Calculated properties

Q: What does r²SCAN give for Y2Rh3In5 (No. 36)?
A: The ΔEf is -0.66 eV/atom.